Simulation summary

* CH2FCHF → C2H3F + F (gas phase), parent molecule: 1,2-difluoroethyl radical: ωB97M-V//ωB97X-D3(BJ) (remark: not checked against measurements) bond dissociation energy D_0 1.98 eV
* Sc-doped rutile TiO2 with 2 Sc replacing Ti and 1 O vacancy per 16 formula units, lowest in energy of the arrangements tried, relaxed to σij = 0, P1 space group, indexed on the ideal rutile cell with a ≤ b: DFT (LDA) (remark: not checked against measurements; the rutile cell can't hold a distortion that may lower it; undoped rutile TiO2 comes out much too soft; includes local shifts around the defects) mean polar off-centring of titanium along the a axis 0.028 Å, mean polar off-centring of titanium along the b axis 0.029 Å, mean Ti polar displacement along the c axis 0.005 Å
* magnesia (MgO), Ge hopping between interstitial positions, path: the lowest for long-range travel, charge +2: DFT-r2SCAN (remark: a rival form or path lies close; not checked against measurements) Em(ΔV/V0 = -1.5%, hydrostatic strain) 1.819 eV, Em(ΔV/V0 = +1.5%, hydrostatic strain) 1.705 eV, minimum hopping barrier among orientations at ε_biaxial = -2% in the (001) plane 1.573 eV, minimum hopping barrier among orientations at ε_biaxial = +2% in the (001) plane 1.266 eV, diffusion barrier for the most favourable orientation under uniaxial [110] loading, strain -1% 1.770 eV, diffusion barrier for the most favourable orientation under uniaxial [110] loading, strain +1% 1.642 eV
* a-InGaZnO (In:Ga:Zn = 4:2:3), O atom (neighbours Zn at 1.99 Å (which has 4 O), In at 2.20 Å (5 O), In at 2.21 Å (6 O), In at 2.28 Å (6 O)), defect-free quenched configuration #4: DFT-r2SCAN (remark: not checked against measurements; a learned potential made the glass) O 1s XPS binding energy shift (initial-state approximation) referenced to the mean of all O sites in the defect-free film -0.18 eV